First-principles data

cubic Ag1 Cd1 H6 Ir1 in F4̄3m
functional: vdW-DF2
directional harmonic mean hole mass ⟨1/m_h*⟩⁻¹: 1.221 m_0
elastic tensor component C11: 81.76 GPa
elastic tensor component C12: 50.90 GPa
elastic tensor component C44: -2.27 GPa

rhombohedral Cl6 In1 Sc1 Tl2 in R3
functional: MACE-MPA-0 (machine-learned potential)
elastic tensor component C44: 6.62 GPa
polycrystalline Poisson's ratio ν (Hill average): 0.348
longitudinal wave velocity of the polycrystalline aggregate: 2.363 km/s
polycrystalline transverse sound velocity: 1.140 km/s
Debye temperature Θ_D from the average sound velocity: 117.8 K

cubic Cu1 Li1 Mg1 Sn1 in F4̄3m
functional: HISS
remark: without LO-TO splitting
top zone-centre optical mode: 355 cm-1

tetragonal Cu1 Hf3 Rh2 in P4/mmm, using the Hf₃Co₂Cu cell parameters
functional: r²SCAN
remark: without LO-TO splitting
top zone-centre optical mode: 179 cm-1

L12 ZnPt3 in Pm-3m
functional: GGA-PBEsol
remark: doubtful
density of states within about 0.2 eV of the Fermi energy: 0.895 states/eV per atom
average v_F: 4.086 10⁵ m/s

tetragonal As2 Ca1 Ni1 V1 in I4̄m2
functional: MACE-MPA-0 (machine-learned potential)
remark: without LO-TO splitting
top zone-centre optical mode: 245 cm-1

rhombohedral ordered SnSe₀.₅S₁.₅ in R3̄m
functional: GGA-PBEsol
volume per atom: 24.0 A^3/atom

tetragonal Au5 Mg4 Nb2 Pd1 in I4/mmm
functional: r²SCAN
density of states within about 0.4 eV of the Fermi energy: 0.455 states/eV per atom
largest normal-mode wavenumber at the simulation cell's Brillouin-zone center: 306.8 cm-1
energy relative to the composition-weighted average of Mg₂NbPd₃ and Mg₂NbAu₃ in their P4/mmm forms: -0.333 meV atom⁻¹